{"formula": "HfZr3NbN5", "sg": "Imm2", "case": "(010) slab, 6.8 Å thick film", "xc": "SevenNet-l3i5 (machine-learned potential)", "specific surface energy [J/m^2]": 1.21}
{"formula": "Co4PtNi8", "sg": "C2/m", "case": "(100) slab, 7.8 Å thick film", "xc": "SevenNet-0 (machine-learned potential)", "specific surface energy [J/m^2]": 2.36}
{"formula": "Sc3Cu3SiGe2", "sg": "P-62m", "case": "(10-10) slab, 22.2 Å thick film", "xc": "PET-OMAD-S (machine-learned potential)", "specific surface energy [J/m^2]": 1.78}
{"formula": "indium phosphide", "sg": "P42/mnm", "case": "(100) slab, 14.3 Å thick film", "xc": "DFT-r2SCAN", "specific surface energy [J/m^2]": 0.47, "experiment": "InP (F-43m): surface energy 0.86 J/m² (single crystal, (110) face, indentation bend fracture)"}